DFT results

Compound & Space group & Functional & Refractive index at long wavelengths & Electronic permittivity & Refractive index at 589 nm & Birefringence at long wavelengths & Birefringence at 589 nm & Abbe number \\
\hline
Te$_{3}$SeO$_{8}$ & P$\bar{1}$ & r²SCAN+rVV10 shifted to the HSE06 gap & 2.18 & 4.74 & 2.25 & 0.069 & 0.078 & 21 \\